Computed values

formula, system, functional, remark, core-level Ru 3d5/2 binding-energy shift (relative to the substrate's own line) [eV]
bare RuAl(110), "surface Ru atom (bonded to 6 Al and 4 Ru, and to C of the adsorbate; 0.1 Å above the adsorbate-free surface's top heavy atom; one of 2 alike) beside intact adsorbed CF2, coverage 1.00 per nm²", RPBE ΔSCF on r²SCAN+rVV10 geometries, "its lab check passed, but had no case like this; at best metastable, as a reacted form is lower", 0.25